Calculations on Sc2Ir3Al9 (Cmcm) with r2SCAN yield an E_form of -0.9 eV per atom.

With r2SCAN+rVV10, we obtain for Zn23TiSe24 (P3m1) an E_form of -0.8 eV per atom.

With r2SCAN+rVV10, we obtain for Ag3Al5S9 (Cc) an E_form of -0.9 eV per atom.

Calculations on Pt2B (#164) with r2SCAN+D4 yield an E_form of -0.2 eV per atom.

With r2SCAN+U, we obtain for InNi7Ag23KF48 (#2) an E_form of -1.6 eV per atom.

Calculations on ZnMg2P3H3 (#5) with HSE06 yield an E_form of -0.4 eV per atom.

Calculations on beta-dialuminium titanium pentaoxide with r2SCAN yield an E_form of -3.3 eV per atom. Experiment gives it a formation enthalpy of -2625.5 kJ/mol (298 K).

With r2SCAN, we obtain for Ga2Zn2Ni3Co2Ge2 (#71) an E_form of -0.2 eV per atom.

With r2SCAN, we obtain for Hf2LaKTe2O12 (#147) an E_form of -2.5 eV per atom.

With PBEsol, we obtain for MgSiTe3 (#2) an E_form of -0.3 eV per atom.

With r2SCAN, we obtain for K2NiC4N4 (#14) an E_form of -0.2 eV per atom.

Calculations on K8Ba3PbIr4O16 (Fmm2) with r2SCAN yield an E_form of -1.6 eV per atom.

Calculations on cubic lanthanum sesquioxide (#206) with HSE06 yield an E_form of -3.5 eV per atom. Measurements on La2O3 (A-type, P-3m1) find a formation enthalpy of -1793.7 kJ/mol (298 K).

Calculations on GeAs4S8 (#216) with r2SCAN+rVV10 yield an E_form of -0.1 eV per atom.

With r2SCAN+rVV10, we obtain for ZnCs2O2 (#139) an E_form of -1.4 eV per atom.

With r2SCAN+rVV10, we obtain for Zn2Cu2YSr2Na (#187) an E_form of -0.2 eV per atom.